Computed values

Calculations on a near-interface Si dangling bond with three Si neighbours in HfO$_2$/SiO$_2$/Si(001) (0.6 Å into the Si from interface 4, the lower (001) face of Si against SiO2, total charge 0, reaction: Si• + H2O → Si-OH + H) with RPBE (remark: one path at one site in one model; the released atom ends up bonded, not free; not checked against measurements) yield an initial-state energy on the reaction path, measured from the bare neutral dangling bond and isolated H$_2$O of 0.56 eV, an energy at the top of the minimum-energy path relative to the unreacted neutral dangling bond and isolated H$_2$O of 1.64 eV and a formation energy of the final state from the neutral dangling bond and gas-phase H$_2$O of 0.93 eV.

With DFT-r2SCAN, we obtain for wurtzite GaN alloyed with Lu at 16.7% of the cation sites ((0001)-oriented film at -3% epitaxial strain, biaxial, one Ga$_{40}$Lu$_8$N$_{48}$ special quasirandom structure, uniform switching through the hexagonal layered (h-BN-type) phase) (remark: not checked against measurements) an energy barrier for polarization reversal of 555.7 meV per formula unit, an energy difference between the reversed and initial states at fixed dopant positions of 2.5 meV per formula unit and a switched charge density along c divided by two (P$_s$) of 136.0 μC cm⁻².

With transition-state theory on ωB97M-V//PBE0-D3(BJ) with Lindemann falloff, we obtain for the gas-phase reaction cyclo[CH2CH2CH2CH2CHCH] → chd + H2 (chd: 1,3-cyclohexadiene) (remark: this method missed its lab check on main-group rates) a base-10 logarithm of the reaction rate constant in s⁻¹ at 300 °C in N$_2$ at 100 Pa of -11.0.

With DFT-PBEsol, we obtain for substitutional Be in face-centered cubic Ir (remark: this method missed its lab check) a diagonal component of the isotropic elastic dipole tensor, P$_{11}$ = P$_{22}$ = P$_{33}$ (positive for lattice expansion) of -8.8 eV.

Calculations on vacancies created by randomly removing Al atoms in cubic Al$_3$Lu (Pm-3m) (5.8 defects per 100 lattice sites, i.e. 8% of the Al sublattice, static lattice, directionally averaged) with r2SCAN + Kubo-Greenwood on PBEsol geometries (remark: not checked against measurements) yield a ρ$_0$ of 67.3 μΩ-cm and a concentration-normalised residual resistivity of the defects of 12 μΩ cm per % of sites.

With DFT (LDA), we obtain for Mg-doped SrHfO$_3$ perovskite (1 Mg replacing Sr per 8 f.u.) (stress-free, space group Pm, pseudocubic axes a ≤ b ≤ c) (remark: not checked against measurements) a lattice constant a of 4.022 angstrom, a unit cell parameter b of 4.025 angstrom, a c-axis lattice constant of 4.026 angstrom, a V/f.u. of 65.15 Å^3, an average cation–anion–cation bond angle between linked octahedra of 153.5 deg and a maximum deviation of the cell angles from 90° of 0.9 deg.

Calculations on the gas-phase dissociative ionization e⁻ + SnCl(OMe) → Sn(OMe) + Cl⁺ + 2 e⁻ with PBE0-D3(BJ)//ωB97X-D3(BJ) (remark: not checked against measurements) yield an E$_{th}$ (thermochemical, 0 K) of 17.14 eV.

With r2SCAN on r2SCAN+rVV10 geometries, we obtain for an O atom (bonded to H and C, and to Zr of the surface; donating an H bond to O) of intact adsorbed HCOOH on hydroxylated (-111) face of monoclinic-phase ZrO$_2$ bearing 4.5 bridging OH groups per square nanometer (adsorbed at a surface density of 0.75 × 10¹⁴ per cm²) (remark: at best metastable, as a reacted form is lower; a bond of the surface opens) an initial-state Bader charge of O (no core hole) of -1.25 e, a Bader charge on O in the core-hole state, including the charge of the hole of -0.76 e and a screening electrons gained by the adsorbate with the core hole (Bader count, which overstates charge transfer) of 0.29.